Computed values

Mo [Im-3m], Br trapped at a vacancy, vacancies in equilibrium, under 1 bar of Br2, if no compound forms by r²SCAN+rVV10 on rescaled r²SCAN geometries (remark: not checked against measurements) -> log10 of the bromine solubility (atoms per host atom) at 100 °C -48.5, log10 of the bromine solubility (atoms per host atom) at 400 °C -28.6, log10 of the bromine solubility (atoms per host atom) at 800 °C -19.3